Relaxed structures from a DFT study of interstitial Ar in Al2SbAs (P-4m2)

They can include metastable forms and reference structures, such as a clean host or a free molecule. Learned potentials proposed many of the starting structures, and made any amorphous part.

A periodic cell (Al24ArAs12Sb12), relaxed in r2SCAN+rVV10:
49
Lattice="-4.1789 -8.3578 -5.9181 4.1789 -8.3578 5.9181 -8.3578 4.1789 5.9181" pbc="T T T"
As -6.332 -6.282 -2.927
As -2.098 -6.272 -2.905
Al -2.138 -12.518 -1.64
Al -6.273 -8.372 -1.581
Al -2.087 -8.351 -1.58
Al -6.225 -4.181 -1.609
Al -2.068 -4.183 -1.588
Sb -0.101 -12.464 -0.01
Sb -8.352 -8.358 0.02
Sb -4.175 -8.356 0.004
Sb -8.262 -4.245 0.009
Sb -4.149 -4.162 0
Sb -0.075 -0.095 -0.02
Al -0.122 -14.643 1.615
Al -4.192 -10.45 1.576
Al -0.041 -10.425 1.609
Al -8.347 -6.287 1.613
Al -4.158 -6.256 1.577
Al 0.02 -6.269 1.588
Al -8.247 -2.079 1.645
Al -4.153 -2.085 1.599
Al -0.015 -2.122 1.608
As 2.07 -10.476 2.937
As -6.268 -10.44 2.908
As -2.072 -6.255 2.939
As -10.454 -6.244 2.947
As -6.247 -6.202 2.928
As -2.116 -10.437 2.97
As -6.196 -2.086 3.007
As -2.086 -2.099 2.979
Al -6.247 -12.644 4.281
Al 2.06 -8.39 4.277
Al -2.066 -8.331 4.298
Al -6.273 -8.241 4.286
Al -6.262 -4.17 4.339
Al -2.105 -4.188 4.324
Al -6.247 0 4.337
Ar -6.266 -10.447 5.924
Sb 0.008 -8.37 5.91
Sb -4.105 -8.269 5.917
Sb -8.352 -4.178 5.925
Sb -4.182 -4.172 5.93
Sb -0.014 -4.186 5.911
Sb -8.335 -0.01 5.92
Al -0.011 -6.28 7.487
Al -4.186 -6.237 7.528
Al -4.18 -2.089 7.507
As -2.086 -6.328 8.842
As -6.262 -2.096 8.875

A periodic cell (Al24ArAs12Sb12, charge +2), relaxed in r2SCAN+rVV10 with forces of up to 0.13 eV/Å left:
49
Lattice="-4.1789 -8.3578 -5.9181 4.1789 -8.3578 5.9181 -8.3578 4.1789 5.9181" pbc="T T T"
As -6.242 -6.195 -2.878
Al -2.091 -4.215 -1.631
Al -2.042 -12.547 -1.508
Al -6.216 -8.3 -1.517
Al -2.103 -8.337 -1.516
Al -6.28 -4.1 -1.513
Ar -0.112 -15.126 -0.087
Sb -4.134 -12.48 0.047
Sb -8.336 -8.341 0.034
Sb -4.133 -4.185 0.011
Sb -4.16 -8.354 0.096
Sb -8.379 -4.163 0.05
Al -0.066 -10.104 1.629
Al -8.306 -6.256 1.615
Al -4.135 -6.241 1.639
Al -4.117 -2.088 1.575
Al -8.308 -2.048 1.582
Al -4.191 -10.435 1.696
Al 0.072 -6.109 1.746
Al 0.04 -2.062 2.002
Al 0.05 -13.757 2.113
As -10.403 -2.13 2.946
As -6.206 -2.148 2.912
As -2.085 -10.378 3.022
As -6.231 -6.28 2.986
As -2.046 -6.189 3.012
As -6.293 -10.524 3.063
As -10.329 -6.278 3.083
As -2.125 -2.069 3.088
Al -6.12 -12.776 4.21
Al 2.105 -8.614 4.198
Al -6.122 -0.061 4.212
Al -6.218 -4.186 4.325
Al -6.219 -8.363 4.355
Al -1.998 -8.293 4.354
Al -2.079 -4.161 4.43
Sb -8.262 2.991 5.541
Sb -8.271 0.1 5.774
Sb -4.107 -8.352 5.896
Sb 0.149 -8.379 5.892
Sb -8.309 -7.914 5.934
Sb -8.317 -3.874 5.903
Sb -4.18 -4.157 5.974
Al 0.162 -6.27 7.418
Al -4.122 -6.289 7.468
Al -4.144 -2.072 7.545
As -6.295 -6.407 8.708
As -1.93 -6.405 8.695
As -6.181 -2.128 8.977

A periodic cell (Al24ArAs12Sb12, charge +1, atomic moments summing to 0.5 μB), relaxed in r2SCAN+rVV10:
49
Lattice="-4.1789 -8.3578 -5.9181 4.1789 -8.3578 5.9181 -8.3578 4.1789 5.9181" pbc="T T T"
As -6.344 -6.306 -2.909
As -2.1 -6.28 -2.889
Al -2.147 -12.531 -1.632
Al -6.266 -8.396 -1.572
Al -2.1 -8.366 -1.566
Al -6.229 -4.205 -1.6
Al -2.093 -4.186 -1.572
Sb -0.093 -12.468 -0.023
Sb -8.341 -8.38 0.034
Sb -4.179 -8.375 0.015
Sb -8.271 -4.268 0.016
Sb -4.163 -4.182 0.014
Sb -0.071 -0.109 -0.032
Al -4.192 -10.473 1.578
Al -0.047 -10.434 1.64
Al -8.339 -6.308 1.643
Al -4.153 -6.277 1.587
Al 0.008 -6.275 1.615
Al -4.155 -2.107 1.613
Al -0.122 -14.646 1.665
Al -8.244 -2.109 1.687
Al -0.014 -2.132 1.653
As -6.26 -10.463 2.926
As 2.062 -10.479 2.949
As -6.238 -6.217 2.94
As -2.125 -10.47 2.977
As -10.447 -6.256 2.955
As -2.077 -6.287 2.955
As -6.19 -2.105 3.032
As -2.092 -2.121 2.994
Al -6.238 -12.669 4.28
Al -2.063 -8.372 4.298
Al 2.042 -8.383 4.282
Al -6.268 -8.259 4.284
Al -2.094 -4.217 4.326
Al -6.249 -4.191 4.355
Al -6.239 -0.019 4.355
Ar -6.277 -10.466 5.946
Sb 0.001 -8.393 5.921
Sb -4.111 -8.301 5.924
Sb -8.355 -4.186 5.919
Sb -4.165 -4.205 5.941
Sb -0.013 -4.209 5.918
Sb -8.347 -0.009 5.913
Al -0.01 -6.302 7.494
Al -4.168 -2.115 7.534
Al -4.191 -6.266 7.564
As -2.081 -6.356 8.852
As -6.262 -2.101 8.87

A periodic cell (Al24ArAs12Sb12, charge +2), relaxed in r2SCAN+rVV10 with forces of up to 0.19 eV/Å left:
49
Lattice="-4.1789 -8.3578 -5.9181 4.1789 -8.3578 5.9181 -8.3578 4.1789 5.9181" pbc="T T T"
As -6.302 -6.29 -2.961
As -2.144 -10.398 -2.922
As -2.109 -6.207 -2.924
Al -6.292 -8.377 -1.607
Al -2.072 -8.314 -1.586
Al -6.297 -4.201 -1.615
Al -2.175 -12.477 -1.538
Al -2.152 -4.178 -1.511
Sb -4.19 -8.375 -0.054
Sb -0.03 -12.552 -0.01
Sb -8.379 -7.927 0.005
Sb -4.256 -4.178 0.029
Sb -0.026 -4.14 0.018
Sb -8.379 -3.877 -0.019
Sb -0.048 -0.001 0.069
Al -4.206 -6.312 1.522
Al 0.083 -6.288 1.467
Al -0.021 -14.607 1.618
Al -0.017 -10.457 1.559
Al -4.216 -10.421 1.56
Al -8.472 -5.935 1.619
Al -4.197 -2.093 1.597
Al -0.056 -2.089 1.652
Al -8.333 -1.936 1.749
Al -8.398 -9.59 2.109
As -2.01 -6.444 2.734
As -6.352 -6.399 2.799
As -6.298 -10.485 2.949
As -2.111 -10.523 2.89
As 2.033 -6.224 3.007
As -2.151 -2.186 3.002
As 1.979 -10.438 3.071
As -6.213 -2.141 3.061
Al -1.997 -4.458 4.146
Al -2.034 -8.439 4.193
Al -6.294 -4.421 4.216
Al -6.335 -8.397 4.281
Al -6.34 -12.518 4.394
Al 2.061 -8.317 4.389
Al -6.281 -0.033 4.404
Sb -4.136 -5.381 5.532
Sb -4.169 -8.266 5.775
Ar -3.927 -2.591 5.782
Sb -0.064 -8.356 5.931
Sb -8.283 -4.22 5.869
Sb -0.103 -4.178 5.938
Al -0.025 -6.268 7.508
Al -4.202 -6.222 7.926
As -2.033 -6.289 8.999

A periodic cell (Al24ArAs12Sb12, charge +1, atomic moments summing to 0.5 μB), relaxed in r2SCAN+rVV10 with forces of up to 0.16 eV/Å left:
49
Lattice="-4.1789 -8.3578 -5.9181 4.1789 -8.3578 5.9181 -8.3578 4.1789 5.9181" pbc="T T T"
As -6.177 -6.314 -2.997
Al -2.036 -8.655 -1.698
Al -6.183 -4.201 -1.695
Al -2.073 -12.703 -1.584
Al -6.234 -8.365 -1.585
Ar -2.305 -5.665 -1.473
Al -2.133 -2.98 -0.845
Sb -8.274 -4.308 -0.109
Sb -4.157 -12.543 -0.004
Sb -4.112 -8.347 -0.047
Sb 0.052 -4.076 0.126
Sb -4.356 -3.974 0.212
Al -0.037 -14.782 1.408
Al -0.071 -10.477 1.53
Al -8.198 -2.194 1.47
Al -4.18 -10.434 1.563
Al -8.294 -6.344 1.567
Al -0.045 -6.288 1.554
Al -4.131 -6.245 1.572
Al 0.084 -2.057 1.715
Al -4.26 -1.943 1.791
As -10.375 -3.059 2.163
As -6.259 -10.468 2.94
As -2.099 -10.45 2.934
As -6.219 -6.297 2.936
As -10.346 -6.513 2.962
As -2.074 -6.283 2.961
As -2.062 -2.081 2.989
As -6.338 -2.049 3.094
Al 2.035 -8.363 4.164
Al -6.24 -12.574 4.272
Al -6.247 -8.385 4.29
Al -2.078 -8.377 4.319
Al -6.247 -4.222 4.322
Al -2.061 -4.192 4.312
Al -6.3 0.066 4.361
Sb -8.323 -8.417 5.899
Sb -4.171 -8.402 5.91
Sb 0.033 -8.367 5.906
Sb -8.36 -4.201 5.868
Sb -4.152 -4.231 5.899
Sb -4.159 -0.051 5.891
Al -4.129 -6.314 7.496
Al 0.064 -6.268 7.498
Al -4.156 -2.137 7.477
As -2.042 -6.294 8.837
As -6.306 -6.243 8.751
As -6.279 -2.126 8.787
Sb -4.237 -4.348 11.681

A periodic cell (Al24ArAs12Sb12, charge +1, atomic moments summing to 0.5 μB), relaxed in r2SCAN+rVV10 with forces of up to 0.12 eV/Å left:
49
Lattice="-4.1789 -8.3578 -5.9181 4.1789 -8.3578 5.9181 -8.3578 4.1789 5.9181" pbc="T T T"
As -6.29 -7.282 -3.761
As -2.216 -6.229 -2.856
Ar -6.113 -5.321 -1.869
Al -2.101 -12.535 -1.611
Al -6.245 -8.563 -1.638
Al -2.103 -8.372 -1.586
Al -2.159 -4.118 -1.55
Sb -0.048 -12.575 0.034
Sb -4.163 -12.548 0.022
Sb -0.017 -8.394 0.007
Sb -8.333 -8.294 -0.034
Sb -4.199 -8.318 -0.012
Sb -0.024 -4.223 -0.005
Sb -8.484 -4.02 0.158
Sb -4.089 -4.012 0.239
Al 0.091 -14.785 1.43
Al -0.011 -10.473 1.611
Al -4.272 -10.425 1.57
Al -0.005 -6.301 1.587
Al -8.319 -6.227 1.604
Al -4.238 -6.248 1.615
Al 0.032 -2.147 1.583
Al -8.478 -1.973 1.759
Al -4.106 -1.98 1.796
As 2.077 -10.456 2.945
As -2.161 -10.321 2.896
As -10.427 -6.27 2.949
As -2.112 -6.242 2.918
As -6.31 -10.421 2.956
As -6.279 -6.267 3.007
As 2.074 -6.262 2.958
As -1.995 -2.257 3.032
As -6.293 -2.061 3.009
Al -6.185 -12.55 4.21
Al -2.18 -8.281 4.224
Al 2.096 -8.373 4.287
Al -6.28 -4.167 4.343
Al -6.286 0.018 4.349
Al -6.305 -8.361 4.362
Al -2.093 -4.282 4.378
Al -2.092 -11.328 5.115
Sb -0.075 -8.496 5.794
Sb -8.266 4.025 5.775
Sb -4.194 -8.341 5.94
Sb -4.194 -4.154 5.937
Al -0.102 -6.388 7.349
Al -4.187 -6.242 7.518
Al -4.204 -2.038 7.493
As -2.061 -6.302 8.837

A periodic cell (Al24ArAs12Sb12), relaxed in r2SCAN+rVV10:
49
Lattice="-4.1789 -8.3578 -5.9181 4.1789 -8.3578 5.9181 -8.3578 4.1789 5.9181" pbc="T T T"
Ar -4.182 -8.364 -2.958
As -6.327 -6.227 -2.963
Al -2.087 -12.54 -1.618
Al -6.304 -4.179 -1.588
Al -2.117 -4.167 -1.629
Al -6.39 -8.368 -1.496
Al -1.99 -8.348 -1.479
Sb -4.167 -12.51 -0.004
Sb -8.383 -4.173 0.015
Sb -4.193 -4.209 -0.018
Sb -4.191 -8.351 0.123
Al -0.012 -14.518 1.477
Al -0.002 -2.187 1.472
Al -4.164 -10.457 1.642
Al -0.006 -10.45 1.624
Al -8.339 -6.258 1.619
Al -4.158 -6.242 1.646
Al 0.002 -6.25 1.623
Al -8.354 -2.07 1.592
Al -4.187 -2.13 1.576
As -2.132 -2.151 2.946
As -6.262 -2.102 2.937
As -10.417 -2.04 2.943
As -2.077 -10.452 2.989
As -6.265 -10.447 2.961
As -10.404 -6.301 2.96
As -2.066 -6.27 2.985
As 2.084 -6.264 2.964
As -6.252 -6.245 2.969
Al -6.257 -12.55 4.273
Al -2.06 -8.36 4.328
Al 2.056 -8.362 4.272
Al -6.23 -8.348 4.295
Al -6.24 -4.165 4.321
Al -2.083 -4.188 4.325
Al -6.277 -0.011 4.268
Sb -8.372 -0.082 5.842
Sb -4.157 -8.354 5.906
Sb 0.019 -8.369 5.933
Sb -8.34 -8.265 5.852
Sb -4.162 -4.18 5.927
Sb -8.265 -4.17 5.993
Sb -4.283 -0.004 5.98
Al -4.192 -6.273 7.503
Al -0.016 -6.249 7.489
Al -4.184 -2.11 7.536
As -2.095 -6.281 8.845
As -6.274 -6.272 8.865
Sb -4.187 -4.172 11.711

A periodic cell (Al24ArAs12Sb12, charge +2), relaxed in r2SCAN+rVV10 with forces of up to 0.18 eV/Å left:
49
Lattice="-4.1789 -8.3578 -5.9181 4.1789 -8.3578 5.9181 -8.3578 4.1789 5.9181" pbc="T T T"
Al -4.152 -6.426 -4.216
As -6.267 -6.326 -2.946
As -2.054 -6.192 -2.895
Al -2.188 -3.935 -1.678
Al -2.095 -12.557 -1.649
Al -2.094 -8.311 -1.563
Al -6.263 -4.234 -1.573
Al -6.333 -8.363 -1.532
Sb -4.189 -8.384 -0.023
Sb -8.372 -4.168 -0.009
Sb -4.162 -4.19 0.032
Al -4.168 -10.472 1.55
Al -0.116 -10.815 1.563
Al -4.184 -6.323 1.561
Al -8.355 -6.249 1.562
Al -8.373 -2.079 1.583
Al -4.238 -2.089 1.604
Al -0.006 -7.143 2.022
Al -0.017 -2.116 1.98
As -6.268 -10.406 2.858
As -6.27 -6.251 2.918
As -2.123 -10.529 2.964
As -2.108 -6.348 2.952
As -10.369 -6.222 3.022
As -2.189 -2.088 3.045
As -6.325 -2 2.992
Al -6.169 -12.482 4.173
Al 2.056 -8.359 4.226
Al -6.201 0.251 4.172
Al -6.25 -8.356 4.251
Al -2.116 -8.434 4.336
Al -6.276 -4.175 4.279
Al -2.056 -4.238 4.3
Sb -8.361 1.18 5.532
Ar -8.357 -1.614 5.686
Sb -8.345 -8.682 5.826
Sb -4.176 -4.197 5.827
Sb 0.039 -4.169 5.85
Sb -4.21 -8.384 5.893
Sb 0.022 -8.396 5.879
Sb -8.365 -4.641 5.866
Sb -4.275 0.015 5.93
Al -4.181 -6.263 7.41
Al 0.104 -6.261 7.387
Al -4.174 -2.136 7.421
As -6.358 -6.184 8.666
As -1.998 -6.14 8.651
As -6.268 -2.088 8.787
Sb -4.134 -4.285 11.65

A periodic cell (Al24ArAs12Sb12, charge +2), relaxed in r2SCAN+rVV10 with forces of up to 0.20 eV/Å left:
49
Lattice="-4.1789 -8.3578 -5.9181 4.1789 -8.3578 5.9181 -8.3578 4.1789 5.9181" pbc="T T T"
As -2.178 -6.287 -3.008
As -2.084 -10.196 -2.894
As -6.331 -6.349 -2.851
Al -1.979 -12.306 -1.741
Al -2.297 -4.239 -1.734
Al -6.336 -8.454 -1.487
Al -2.196 -8.209 -1.503
Al -6.292 -4.232 -1.54
Sb -0.234 -3.844 -0.109
Sb -8.371 -4.121 0.023
Sb -4.263 -8.394 0.118
Sb -0.08 -8.28 0.084
Sb -4.229 -4.247 0.081
Al -0.083 -6.011 1.356
Al -0.126 -14.6 1.609
Al -4.077 -10.56 1.584
Al -0.07 -10.428 1.585
Al -8.401 -2.044 1.612
Al -4.153 -6.309 1.698
Al -8.347 -6.097 1.71
Al 0.001 -1.908 1.724
Al -4.345 -2.277 1.859
As -6.106 -10.46 3.021
As -2.059 -10.528 3.001
As -1.982 -6.305 2.968
As -6.255 -6.242 3.04
As -6.432 -2.1 3.142
As -2.139 -2.141 3.062
Ar 1.398 -7.142 3.918
Al -6.256 -12.569 4.332
Al -2.005 -8.434 4.329
Al -6.426 0.111 4.281
Al -6.223 -8.344 4.363
Al -2.028 -4.259 4.357
Al -6.365 -4.189 4.428
Al 2.131 -9.715 5.128
Sb 0.13 -4.276 5.848
Sb -8.363 -12.476 5.906
Sb -8.36 -8.34 5.895
Sb -4.113 -8.329 5.917
Sb -4.169 -4.198 5.885
Sb -4.449 0.146 6.078
Sb -0.096 -8.656 6.169
Al 0.066 -6.362 7.481
Al -4.152 -6.258 7.519
Al -3.857 -2.203 7.491
As -5.969 -1.184 7.976
As -6.314 -6.377 8.768
As -2.052 -6.226 8.816

A periodic cell (Al24ArAs12Sb12, charge +1, atomic moments summing to 0.5 μB), relaxed in r2SCAN+rVV10 with forces of up to 0.25 eV/Å left:
49
Lattice="-4.1789 -8.3578 -5.9181 4.1789 -8.3578 5.9181 -8.3578 4.1789 5.9181" pbc="T T T"
Al -4.3 -6.367 -4.156
As -2.081 -10.44 -2.941
As -6.386 -6.289 -2.856
As -2.099 -6.282 -2.932
Al -2.056 -4.142 -1.672
Al -2.021 -12.583 -1.629
Al -2.111 -8.367 -1.562
Al -6.329 -4.107 -1.634
Al -6.335 -8.375 -1.547
Sb -4.161 -4.03 -0.129
Sb -8.553 -3.918 -0.149
Sb -4.133 -12.509 -0.05
Sb -4.226 -8.326 0.023
Sb -0.035 -4.191 0.013
Sb -0.038 -0.024 0.012
Sb -0.025 -12.751 0.125
Sb -8.388 -8.279 0.071
Al -4.079 -6.128 1.435
Al -8.519 -6.035 1.432
Al 0.069 -10.511 1.532
Al -4.173 -10.451 1.574
Al -0.011 -6.321 1.552
Al -0.007 -2.114 1.621
Al -4.165 -2.011 1.565
Al -8.289 -2.003 1.71
As -6.267 -5.241 2.13
As -6.329 -10.723 2.824
As -2.058 -10.441 2.865
As -2.098 -6.264 2.925
As 2.063 -6.295 2.93
As -2.099 -2.062 2.958
As -6.199 -1.933 3
Ar -6.523 -7.593 3.564
Al -6.438 -12.735 4.147
Al -2.103 -8.38 4.25
Al -6.248 -4.014 4.244
Al 2.069 -8.363 4.298
Al -2.054 -4.168 4.277
Al -6.286 0.07 4.371
Al -6.206 -9.91 5.155
Sb -4.164 -4.17 5.836
Sb -4.157 -8.403 5.905
Sb -0.023 -8.313 5.864
Sb -8.321 -4.238 5.858
Al -4.228 -6.261 7.415
Al -0.004 -6.244 7.464
Al -4.258 -2.094 7.465
As -2.129 -6.388 8.759
As -6.24 -6.246 8.829

A periodic cell (Al24ArAs12Sb12, charge +1, atomic moments summing to 0.5 μB), relaxed in r2SCAN+rVV10 with forces of up to 0.12 eV/Å left:
49
Lattice="-4.1789 -8.3578 -5.9181 4.1789 -8.3578 5.9181 -8.3578 4.1789 5.9181" pbc="T T T"
As -6.153 -6.35 -2.997
Ar -2.629 -4.92 -2.436
Al -6.146 -4.24 -1.667
Al -2.057 -12.625 -1.553
Al -2.047 -8.577 -1.628
Al -6.224 -8.389 -1.578
Al -2.109 -2.809 -0.797
Sb -8.248 -4.344 -0.112
Sb -4.144 -12.555 0.03
Sb -4.118 -8.337 -0.011
Sb -0.054 -4.223 0.03
Sb -4.266 -4.03 0.211
Al -0.046 -14.916 1.371
Al -8.19 -2.249 1.478
Al -0.053 -10.509 1.563
Al -4.164 -10.445 1.594
Al -8.289 -6.362 1.584
Al -4.097 -6.264 1.613
Al -0.057 -6.341 1.582
Al 0.074 -2.207 1.681
Al -4.238 -2.01 1.808
As -10.353 -3.13 2.21
As -6.253 -10.483 2.967
As -2.084 -10.479 2.971
As -10.359 -6.448 2.975
As -6.211 -6.31 2.954
As -2.06 -6.324 3.02
As -2.041 -2.121 3.007
As -6.323 -2.08 3.093
Al 2.02 -8.199 4.191
Al -6.226 -12.603 4.28
Al -6.243 -8.398 4.316
Al -6.236 -4.238 4.339
Al -2.08 -8.415 4.375
Al -2.047 -4.218 4.35
Al -6.308 0.03 4.378
Sb -8.431 3.889 5.735
Sb -8.308 -8.476 5.941
Sb 0.045 -8.396 5.944
Sb -8.345 -4.244 5.894
Sb -4.145 -4.244 5.924
Sb -4.158 -0.068 5.898
Sb -4.186 -8.424 5.965
Al -4.141 -6.312 7.536
Al 0.07 -6.29 7.529
Al -4.143 -2.142 7.493
As -6.308 -6.026 8.777
As -6.275 -2.013 8.784
As -2.039 -6.322 8.856

A periodic cell (Al24ArAs12Sb12), relaxed in r2SCAN+rVV10 with forces of up to 0.16 eV/Å left:
49
Lattice="-4.1789 -8.3578 -5.9181 4.1789 -8.3578 5.9181 -8.3578 4.1789 5.9181" pbc="T T T"
As -2.123 -6.252 -2.971
As -6.281 -6.258 -2.928
Al -6.331 -8.345 -1.589
Al -2.149 -8.323 -1.627
Al -6.266 -4.162 -1.59
Al -2.15 -4.163 -1.645
Al -2.024 -12.498 -1.483
Sb -4.224 -8.371 -0.016
Sb -8.364 -4.162 -0.011
Sb -4.185 -4.174 0.015
Sb -4.22 -12.516 0.126
Al -0.026 -6.354 1.479
Al -0.038 -1.973 1.469
Al -0.033 -14.613 1.622
Al -4.189 -10.406 1.646
Al -0.025 -10.414 1.622
Al -4.216 -6.292 1.578
Al -8.383 -6.236 1.593
Al -8.396 -2.082 1.589
Al -4.216 -2.054 1.573
As -6.292 -6.268 2.939
As -10.448 -6.199 2.941
As -6.297 -2.091 2.926
As -6.28 -10.409 2.971
As -2.095 -10.433 2.984
As 2.055 -10.422 2.967
As -2.161 -6.317 2.952
Ar -0.057 -4.152 2.959
As -2.173 -2.034 2.961
Al -6.259 -12.514 4.294
Al -2.113 -8.356 4.328
Al -6.268 -8.33 4.324
Al 2.06 -8.336 4.301
Al -6.306 -4.177 4.271
Al -6.28 -0.005 4.273
Al -2.24 -4.175 4.43
Sb -8.403 -4.244 5.844
Sb -8.391 0.012 5.792
Sb -8.369 -12.43 5.853
Sb -4.19 -8.347 5.932
Sb -0.017 -8.313 5.918
Sb -4.231 0.018 5.935
Sb -8.299 -8.332 5.988
Sb -4.312 -4.168 5.987
Al -4.212 -6.276 7.54
Al -4.191 -2.062 7.541
Al -0.013 -6.263 7.564
As -2.114 -6.258 8.881
As -6.258 -2.094 8.883

A periodic cell (Al24ArAs12Sb12, charge +2), relaxed in r2SCAN+rVV10 with forces of up to 0.13 eV/Å left:
49
Lattice="-4.1789 -8.3578 -5.9181 4.1789 -8.3578 5.9181 -8.3578 4.1789 5.9181" pbc="T T T"
Al -4.335 -6.427 -4.125
As -2.135 -6.313 -2.912
As -6.416 -6.278 -2.829
Al -2.002 -12.607 -1.643
Al -2.027 -8.438 -1.62
Al -6.353 -8.366 -1.537
Al -2.15 -4.274 -1.537
Sb -8.584 -3.84 -0.169
Sb -4.159 -8.382 -0.078
Sb -4.107 -12.51 -0.049
Sb -8.435 -8.282 0.025
Sb -0.055 -0.063 0.036
Sb -0.079 -4.218 0.068
Sb -4.444 -4.023 0.118
Sb -0.071 -12.805 0.182
Al -8.441 -6.002 1.292
Al 0.083 -10.531 1.512
Al -3.844 -6.383 1.523
Al 0.124 -6.392 1.518
Al -4.142 -10.444 1.556
Al 0.02 -2.128 1.648
Al -8.36 -1.894 1.658
Al -4.165 -1.915 1.668
As -5.958 -5.366 2.002
As -6.3 -10.65 2.802
As -2.038 -10.404 2.846
As -10.343 -6.3 2.908
As 2.036 -10.522 3.022
As -1.907 -6.289 2.961
As -2.072 -2.062 2.996
As -6.268 -1.867 2.971
Ar -7.005 -7.438 3.546
Al -6.138 -3.986 4.12
Al -6.471 -12.662 4.152
Al -2.233 -12.423 4.23
Al -2.07 -8.39 4.283
Al 2.069 -8.401 4.329
Al -2.029 -4.173 4.306
Al -6.372 0.114 4.362
Al -6.225 -9.726 5.061
Sb -4.201 -8.276 5.829
Sb -8.214 -4.294 5.772
Sb -4.162 -4.167 5.842
Sb -0.008 -8.304 5.895
Al -4.224 -2.078 7.445
Al -4.298 -6.241 7.477
Al -0.031 -6.226 7.483
As -2.17 -6.328 8.771
As -6.219 -2.167 8.861

A periodic cell (Al48ArAs24Sb24), relaxed in r2SCAN+rVV10:
97
Lattice="0 8.3578 11.8363 8.3578 -12.5367 0 8.3578 12.5367 0" pbc="T T T"
Sb 4.262 -0.094 0.002
Sb 16.623 -0.093 0.002
Sb 8.366 0.009 0.001
Sb 12.523 0.007 0
Ar 2.085 2.09 0.001
Al 8.233 -10.446 1.634
Al 8.333 -6.218 1.612
Al 4.198 -2.136 1.619
Al 8.358 -2.075 1.6
Al 12.53 -2.073 1.603
Al 4.296 2.09 1.635
Al 8.377 2.092 1.593
Al 12.51 2.088 1.593
Al 4.197 6.32 1.61
Al 8.358 6.257 1.595
Al 12.53 6.256 1.591
Al 8.333 10.4 1.619
As 10.444 -6.266 2.948
As 6.249 -6.253 2.968
As 6.28 -2.1 2.979
As 10.443 -2.089 2.966
As 2.085 2.089 3.026
As 6.336 2.09 3.005
As 10.443 2.09 2.964
As 14.55 2.09 3.005
As 6.279 6.284 2.968
As 10.445 6.274 2.956
As 6.25 10.436 2.98
As 10.443 10.45 2.957
Al 6.262 -4.181 4.342
Al 10.441 -4.186 4.319
Al 2.086 -0.005 4.344
Al 6.274 -0.012 4.34
Al 10.444 0 4.325
Al 14.611 -0.012 4.34
Al 2.085 4.188 4.33
Al 6.278 4.198 4.326
Al 10.443 4.184 4.312
Al 14.612 4.198 4.325
Al 6.268 8.355 4.342
Al 10.442 8.364 4.32
Sb 8.356 -4.188 5.918
Sb 4.181 -0.01 5.924
Sb 8.36 0.001 5.923
Sb 12.527 0.003 5.925
Sb 4.184 4.179 5.9
Sb 8.362 4.197 5.908
Sb 12.527 4.194 5.905
Sb 16.704 4.18 5.905
Sb 4.171 8.345 5.914
Sb 8.362 8.367 5.924
Sb 12.525 8.363 5.921
Sb 8.348 12.527 5.922
Al 8.34 -6.281 7.501
Al 8.356 -2.094 7.499
Al 4.17 2.095 7.496
Al 8.341 2.108 7.493
Al 12.546 2.109 7.495
Al 4.192 6.254 7.499
Al 8.367 6.274 7.508
Al 12.522 6.271 7.506
Al 4.174 10.44 7.496
Al 8.347 10.448 7.525
Al 12.54 10.444 7.522
Al 8.36 14.63 7.496
As 10.444 -2.095 8.816
As 10.442 2.172 8.83
As 2.087 6.188 8.83
As 6.27 -2.09 8.88
As 6.253 2.106 8.856
As 6.277 6.258 8.86
As 10.444 6.296 8.877
As 14.609 6.258 8.859
As 6.256 10.446 8.881
As 10.444 10.45 8.874
As 6.275 14.643 8.855
As 10.444 14.608 8.865
Al 6.226 0.022 10.215
Al 10.444 0.126 10.198
Al 2.085 4.141 10.24
Al 6.265 4.18 10.237
Al 10.444 4.22 10.241
Al 14.621 4.182 10.237
Al 2.084 8.229 10.203
Al 6.302 8.338 10.22
Al 14.584 8.338 10.218
Al 10.443 8.374 10.244
Al 10.441 12.53 10.235
Al 6.304 12.559 10.213
Sb 8.267 0.093 11.834
Sb 4.175 4.157 11.83
Sb 8.356 4.206 11.832
Sb 12.533 4.211 11.833
Sb 8.367 12.532 11.834
Sb 12.519 12.527 11.831
Sb 4.265 12.63 11.833
Sb 8.354 16.691 11.832
